{"compound": "Ge4Se3S", "space_group": "P-1", "system": "W_{Ge}, ordered alloy, Wyckoff position 2i with 1 S and 2 Se neighbors at an average distance of 2.53 Å", "method": "HSE06", "remark": "a charge may not be stable", "minimum stable charge q_min [e]": -2}
{"compound": "Ti2AlN", "space_group": "P63/mmc", "system": "vacancy-assisted Sn migration, Al-site substitutional–vacancy pair, vacancy also on the Al site", "method": "RPBE on r2SCAN geometries", "remark": "the same calculation in r2SCAN missed its lab check; diffusion in real samples may be far faster", "diffusion activation energy at the equilibrium vacancy concentration, bulk Al reference [eV]": 3.38}
{"compound": "dissociation of adsorbed NH into adsorbed H and N on NH-covered Rh(211) (precoverage 9.4 nm⁻²)", "system": "simulation cell of 1.07 nm² in the surface plane", "method": "harmonic transition-state theory on rev-vdW-DF2", "remark": "this method missed its lab check on clean surfaces' barriers; the layer rearranges into a higher form than its reference, and a lower one may exist", "log₁₀(k_−1/s⁻¹), reverse step, per site with θ = 1 for each reacting adsorbate, T = 300 °C": 8.9}
{"compound": "reaction Ni(dmap)2* → Ni(dmap)* + dmap* on Ni/Si-terminated NiSi(111) precovered with 5.2 Cl per nm²", "system": "1.54 nm² cell, dmap: 1-dimethylamino-2-propoxide", "method": "optB88-vdW//rev-vdW-DF2", "remark": "the same calculation in rev-vdW-DF2 missed its lab check on clean surfaces' barriers; the layer rearranges into a higher form than its reference, and a lower one may exist; the search may have missed a lower arrangement of the layer; a lower path may have been missed", "reaction barrier measured from the adsorbed reactant [eV]": 0.35, "E_TS relative to the gas-phase reactant [eV]": -2.62}
{"compound": "vacancy-compensated Sr-doped Pca2₁ ZrO2, Sr on 6.25% of cation sites and vacancies on 3.12% of O sites", "system": "(111) epitaxial film, -2% biaxial strain, alloy modeled by one Zr30Sr2O62 SQS, polarization reversal of 32 formula units along the lowest path found without constraints", "method": "HSE06 on r2SCAN+rVV10 geometries", "remark": "not checked against measurements; the path passes a structure below both polar states", "polarization reversal barrier [meV per formula unit]": 23.8}
{"compound": "antipolar orthorhombic (Pbca) ZrO2", "system": "clamped to the polar phase's (101) plane at -2% biaxial strain, in its own lowest orientation", "method": "r²SCAN", "remark": "not checked against measurements", "pseudocubic short-axis length [Å]": 4.970, "pseudocubic lattice parameter b_pc, with a_pc ≤ b_pc ≤ c_pc [Å]": 5.086, "largest of the three pseudocubic cell lengths [Å]": 5.265}
{"compound": "B–O bond breaking by H2PO4⁻(aq) in the BF2-OSi(OH)3 cluster model of borosilicate glass", "system": "3 extra explicit H2O, [etchant] = 1 M, associative pathway", "method": "PBE0-D3(BJ)/SMD//B3LYP-D4", "remark": "this method missed its lab check; no saddle was found, so a constrained structure stands in for it", "Gibbs free energy of the first transition state (B-O bond formation) relative to the separated reactants at 25 °C [kJ/mol]": 4.3, "ΔG(separated reactants → TS2) for B–O bond cleavage with 2 transfers of H at 25 °C [kJ/mol]": 10.0}
{"compound": "zircon-type HfSiO4", "system": "Cu_{Hf}, in the q = -3 charge state", "method": "r²SCAN", "remark": "such values missed their lab check", "initial-state O 1s BE shift vs. the perfect crystal (avg. of 4 atoms, 2.2 Å from defect center) [eV]": -1.72, "initial-state O 1s BE shift vs. the perfect crystal (avg. of 4 atoms, 2.5 Å from defect center) [eV]": -1.74}
{"compound": "MgO", "system": "B_{Mg}-F_{O} associate, charge +1, spin 1/2, about Cs symmetry, nucleus: B with 3 O at 1.51 to 1.53 Å and 3 Mg at 2.53 to 2.54 Å, part of the defect and with the most spin", "method": "HSE06", "¹¹B quadrupolar coupling constant C_Q [MHz]": -1.29, "EFG asymmetry (V_xx − V_yy)/V_zz": 0.15, "spin density integrated over the atom's Voronoi cell [electrons]": 0.644, "atomic s spin population ρ_s (PAW sphere) [electrons]": 0.119, "net p-electron spin within the atom's projector augmented-wave sphere [electrons]": 0.267}
{"compound": "Ga-Zn-O in the amorphous phase (Ga:Zn at. ratio 2:1)", "system": "Zn atom (bonded to 4 O; 3.82 Å from the defect) at an O vacancy holding one H (charge -1; as H on metal; the missing O was bonded to 2 Ga and 2 Zn; nearest metals Ga at 1.8 Å, Zn at 2.1 Å, Zn at 2.1 Å, Ga at 2.4 Å and Ga at 3.3 Å)", "method": "r²SCAN", "remark": "not checked against measurements; a learned potential made the glass; metals trap two of the electrons; includes a lasting rearrangement of the glass; without the cell's charged background, about 0.2 eV higher per unit of positive charge; with the core hole its sign may differ", "initial-state contribution to the Zn 1s binding energy shift from the average over Zn atoms in the defect-free film [eV]": -0.05, "initial-state Zn 1s core-level shift (CLS) from the same atom's binding energy in the pristine structure [eV]": 0.20}
{"compound": "Ga-Zn-O in the amorphous phase (Ga:Zn at. ratio 5:1)", "system": "Ga atom (bonded to 4 O; 3.71 Å from the defect) at an O vacancy (charge 0; the missing O was bonded to 3 Ga and 1 Zn; nearest metals Ga at 1.6 Å, Ga at 1.8 Å, Ga at 2.1 Å, Zn at 2.7 Å and Ga at 3.5 Å)", "method": "HSE06 on r2SCAN geometries", "remark": "such values missed their lab check; a learned potential made the glass", "C_Q (e²qQ/h) of ⁷¹Ga [MHz]": -33.5}
{"compound": "ScAl", "space_group": "Pm-3m", "system": "Ru solute, chemical potentials bounded by the elemental phases or spontaneous vacancy formation, competing compounds not considered", "method": "PBEsol on r2SCAN geometries", "remark": "the same calculation in r2SCAN missed its lab check; this route is in doubt", "equilibrium E_a for Al-vacancy-assisted diffusion from the ground-state site, Sc-rich [eV]": 3.19, "activation energy for Al-vacancy-mediated diffusion at equilibrium under Al-rich conditions, referenced to the most stable site [eV]": 4.12}